Simulation summary

Formula & Symmetry & Theory & Result \\
\hline
TaRh$_6$Pt$_5$ & Cmmm, #65 & r2SCAN & D(E$_F$) with spin-orbit interaction 1.06 per eV per atom; cohesive energy with SOC 5.68 eV/atom \\
K$_2$AgCdCl$_5$ & Cmc2$_1$, #36 & r2SCAN+rVV10 & ΔE(VB1–VB2) 0.00 eV \\
FeSc$_2$VO$_6$ & P1, #1 & r2SCAN+U & paramagnetic Curie temperature θ$_p$ -13 K \\
Ca2AgGaN & P21/m & r2SCAN & C$_{abs}$/V of a small sphere in water (400–700 nm) 32 μm²/μm³; C$_{abs}$/V of a small sphere in water (700–1350 nm) 6.9 μm²/μm³ \\
C$_5$H$_7$O$_2$Tl & Iba2, #45 & r2SCAN+rVV10 & electron effective mass along a 0.70 m0; electron effective mass along c 2.3 m0 \\
LiMnScCl$_6$ & P-31c, #163 & r2SCAN+U & in-plane (ab) electron effective mass 3.8 m0; electron effective mass along c 17 m0 \\
CaTaRu$_2$ & P4/mmm, #123 & r2SCAN & partial DOS of Ca 3d states at E$_F$ per eV and Ca atom 0.21; partial DOS of Ta 5d states at E$_F$ per eV and Ta atom 0.26; partial DOS of Ru 4d states at E$_F$ per eV and Ru atom 0.36 \\
Sc$_6$RuSb$_2$ & P-62m, #189 & r2SCAN & n(Sb 5p) per atom summed over filled states 4.1; antimony 5p band centre (filled states only, Fermi level at zero) -3.34 eV \\
Y$_3$Mg$_2$RhIr$_2$Sn & Amm2, #38 & r2SCAN & partial DOS of Y 4d states at E$_F$ per eV and Y atom 0.68; partial DOS of Rh 4d states at E$_F$ per eV and Rh atom 0.50; partial DOS of Ir 5d states at E$_F$ per eV and Ir atom 0.38; partial DOS of Sn 5s states at E$_F$ per eV and Sn atom 0.044; partial DOS of Sn 5p states at E$_F$ per eV and Sn atom 0.67 \\
KC$_6$OF$_5$·2H$_2$O & C2/c, #15 & r2SCAN+rVV10 shifted to the HSE06 gap & refractive index at 589 nm in a direction 66° from the a axis 1.43; principal refractive index at 589 nm (axis inclined 23° to c) 1.70; n$_b$(589 nm) 1.77 \\
ZrTaPd$_{14}$ & P4/mmm, #123 & r2SCAN & ε$_2$^inter(0.5 eV) 66; ε$_2$^inter(0.75 eV) 43; ε$_2$^inter(1 eV) 30; ε$_2$^inter(1.25 eV) 23; ε$_2$^inter(1.5 eV) 23; ε$_2$^inter(2 eV) 35 \\
SrLa$_2$Au$_6$ & P6/mmm, #191 & r2SCAN & optical dielectric constant (real part, 633 nm) -5.5; imaginary permittivity ε″ at 633 nm 9.1 \\